{"formula": "Mo2Si3Ti", "sg": "Amm2", "case": "+1.5% uniaxial strain parallel to [010]", "xc": "DFT-PBEsol", "lowest zone-centre optic mode frequency (negative when imaginary) [cm-1]": 99.48}
{"formula": "AgPd3Ta2", "sg": "Pm", "xc": "DFT-r2SCAN", "transverse acoustic velocity vT in polycrystalline form [km s⁻¹]": 2.249, "elastic-constant Debye temperature TD [K]": 299.1}
{"formula": "SnSiGe2", "sg": "Fmm2", "case": "+4.5% biaxial strain in the (010) plane", "xc": "GFN1-xTB (tight binding)", "energy relative to the unstrained structure [meV/atom]": 25.01, "average of the two in-plane principal stresses (tension taken as positive) [GPa]": 3.328}
{"formula": "CoPtW", "sg": "Imm2", "case": "-1% uniaxial strain parallel to [010]", "xc": "DFT-r2SCAN", "N(E) within ~0.2 eV of EF [states/eV per atom]": 0.705, "Fermi velocity averaged over the Fermi surface [10⁵ m/s]": 4.294, "energy relative to the unstrained structure [meV/atom]": 0.847, "uniaxial stress (tension positive) [GPa]": -2.047}